DFT results

When a C atom (bonded to H, O and C, and to 2 Mo of the surface) of intact adsorbed butanal on bare Mo(110) (coverage 0.89 per nm²) is calculated with r²SCAN on r²SCAN+rVV10 geometries, the Bader effective charge of carbon in the ground state is 0.09 e, the net Bader charge of the core-ionized carbon atom, core-hole charge included is -0.71 e and the change in adsorbate Bader electron population from the ground state to the core-hole state (overestimates electron transfer) is 0.72.
When a C atom (in C2H4O2; bonded to 2 O and C, and to C of the surface) of reacted acetic acid (turned into C3H7O2 (with CH3 from the slab, on Si)) on trimethylsilylated α-cristobalite SiO₂(101) (2.4 OSiMe3/nm², 2.4 OH/nm²) (adsorbate coverage of 0.61 per nm²) is calculated with r²SCAN on r²SCAN+rVV10 geometries (remark: one of several forms of this termination; other products may be lower), the Bader effective charge of carbon in the ground state is 1.05 e, the net Bader charge of the core-ionized carbon atom, core-hole charge included is -0.07 e and the change in adsorbate Bader electron population from the ground state to the core-hole state (overestimates electron transfer) is 0.68.
We ran r²SCAN on r²SCAN+rVV10 geometries on a C atom (bonded to H, C and S, and to Ru of the surface; one of 2 alike) of intact adsorbed thiophene on clean Ru(0001) (adsorbate coverage of 0.99 per nm²) (remark: at best metastable, as a reacted form is lower) and found that its Bader effective charge of carbon in the ground state is -0.27 e, its net Bader charge of the core-ionized carbon atom, core-hole charge included is -1.15 e and its change in adsorbate Bader electron population from the ground state to the core-hole state (overestimates electron transfer) is 0.87.
When a C atom (in C6H18N3Zr; bonded to 3 H and N; one of 6 alike) of the adsorbed product of the step O-H* + Zr(NMe2)4 → O-Zr(NMe2)3* + HNMe2 on surface-hydroxylated m-HfO₂(1̄11) (2.3 OH_t and 2.3 OH_br per nm²) (adsorbate coverage of 0.76 per nm²) is calculated with r²SCAN on r²SCAN+rVV10 geometries (remark: the product may have lower forms), the Bader effective charge of carbon in the ground state is 0.40 e, the net Bader charge of the core-ionized carbon atom, core-hole charge included is -0.75 e, the change in adsorbate Bader electron population from the ground state to the core-hole state (overestimates electron transfer) is 0.15 and the highest minus lowest initial-state C 1s core-level shift (CLS) among like atoms is 0.18 eV.